First-principles data

Hf6AuSb2 (P-62m) was studied in r2SCAN, where its real dielectric function ε1(633 nm) equals -0.89 and its absorptive part ε2 of the complex permittivity for 633 nm light equals 21.